## hydroxylated w-ZnO(0001) with a bridging OH coverage of 5.6 nm⁻², surface Zn atom (bonded to 4 O; 1.3 Å below the adsorbate-free surface's top heavy atom; one of 3 alike) beside intact adsorbed SiH2I2, coverage 0.92 per nm²
PBEsol ΔSCF on r2SCAN+rVV10 geometries results
remark: its lab check passed, but had no case like this; the slab has an unscreened polarization field; the slab's own field lowers the top's lines by roughly 0.2 eV against the substrate's; its calibration, in a metal, may not carry over; at best metastable, as a reacted form is lower; a bond of the surface opens
EB(Zn 2p3/2) (adsorbate-free surface E_vac = 0, calibrated to one experimental line): 1024.57 eV